{"formula": "amorphous Si3N4 with 4.3 NH2 and 4.3 NH per nm²", "case": "reaction N-H* + InMe3 → N-InMe2* + CH4 (first ligand exchange), 1.16 nm² cell", "xc": "r²SCAN+rVV10", "remark": "not checked against measurements; one patch of a glass that a learned potential made", "energy of adsorption of the unreacted species (exothermic taken as negative) [eV]": -1.27, "overall reaction energy at the most favourable site found (isolated reactants → isolated products) [eV]": -1.76}
{"formula": "H-terminated Ge(111) (one H per surface Ge atom)", "case": "etch step (*Ge)Ge(OH)3 + HF(g) → *GeH + GeF(OH)3(g) (HF breaking the last Ge-Ge back bond), 1.25 nm² surface cell", "xc": "HSE06-D3(BJ)//r²SCAN+rVV10 with a ωB97M-V cluster correction", "remark": "not checked against measurements", "adsorption energy of the pre-reaction complex (negative if exothermic) [eV]": -0.55, "ΣE(isolated products) − ΣE(isolated reactants) [eV]": 0.16, "energy of reaction from infinitely separated reactants to surface-bound products prior to desorption [eV]": -0.14, "desorption energy of the gas-phase product [eV]": 0.30}
{"formula": "clean GaAs(111)B-2×2", "case": "reaction Ga(C2H5)3(g) → Ga(C2H5)2* + C2H5* (dissociative adsorption) at two atoms of one trimer (bare As and bare As), 1.66 nm² cell", "xc": "HSE06-D3(BJ)//r²SCAN+rVV10", "remark": "not checked against measurements", "precursor-state adsorption energy before reaction (negative = bound) [eV]": -1.02, "reaction energy for the lowest-energy site found, from separated reactants to product [eV]": -1.63}
{"formula": "clean InN (10-10) facet", "case": "reaction Ga(C2H5)3(g) → Ga(C2H5)2* + C2H5* (dissociative adsorption; Ga(C2H5)2 goes to the N atom and C2H5 to the In atom) at two top atoms that face each other across a trough (bare In and bare N), 1.61 nm² surface cell", "xc": "RPBE//r²SCAN+rVV10", "remark": "not checked against measurements", "precursor-state adsorption energy before reaction (negative = bound) [eV]": -0.37, "E_rxn (product vs. separated reactants) [eV]": -0.75}
{"formula": "hydroxylated α-cristobalite SiO2(101) (single silanols, 4.9 OH/nm²)", "case": "reaction O-SnMe(NMe2)2* + NH3 → O-SnMe(NH2)(NMe2)* + HNMe2 (co-reactant's ligand exchange; following O-H* + SnMe(NMe2)3 → O-SnMe(NMe2)2* + HNMe2; the grafted Sn is bonded to one O of the surface), 1.63 nm² supercell", "xc": "rev-vdW-DF2//r²SCAN+rVV10", "remark": "not checked against measurements", "energy of adsorption of the unreacted species (exothermic taken as negative) [eV]": -0.62, "final-state energy with the by-product desorbed, referenced to the isolated reactants [eV]": 0.06, "overall reaction energy at the most favourable site found (isolated reactants → isolated products) [eV]": -0.04, "net energy change for adsorption plus surface reaction, starting from separated reactants and excluding product desorption [eV]": -0.81, "desorption energy of the gas-phase product [eV]": 0.87}
{"formula": "H-passivated Si(001)-2×1", "case": "reaction GeH3SiH3(g) + H* → GeH3* + SiH4(g) (exchange with a surface group; the molecule's Ge atom gives one of its own H atoms to the leaving group, and takes the surface's) at a surface Ge atom next to Si, 2.36 nm² supercell", "xc": "RPBE//r²SCAN+rVV10", "remark": "not checked against measurements", "energy of adsorption of the unreacted species (exothermic taken as negative) [eV]": 0.38, "final-state energy with the by-product desorbed, referenced to the isolated reactants [eV]": -0.23, "net energy change for adsorption plus surface reaction, starting from separated reactants and excluding product desorption [eV]": -0.04, "desorption energy of the gas-phase product [eV]": -0.19}
{"formula": "F-terminated α-Al2O3(0001) (10.2 F/nm²)", "case": "ligand transfer F* + AlH(CH3)2 → H* + AlF(CH3)2, which hands H to a top Al atom (originally bonded to 2 O and 2 F), 1.37 nm² surface cell", "xc": "RPBE//r²SCAN+rVV10", "remark": "not checked against measurements; the starting site has a lower form", "adsorption energy of the unreacted molecule (negative = exothermic) [eV]": -1.07, "energy change of reaction, separated reactants to products after desorption [eV]": -0.28, "energy change from the separated reactants to the products as adsorbed, desorption not included [eV]": -1.16, "product desorption energy [eV]": 0.88}
{"formula": "fluorinated m-ZrO2(-111) with 18.0 F/nm²", "case": "ligand transfer F* + SiBr4 → Br* + SiFBr3, which hands Br to a top Zr atom (originally bonded to 5 F and 3 O), 1.33 nm² surface cell", "xc": "RPBE//r²SCAN+rVV10", "remark": "not checked against measurements; the starting site has a lower form; the surface is metastable, as it has a lower form", "adsorption energy of the unreacted molecule (negative = exothermic) [eV]": 0.39, "energy change from the separated reactants to the products as adsorbed, desorption not included [eV]": 1.44, "overall reaction energy for the lowest-energy surface structure found, separated reactants to separated products [eV]": 0.15}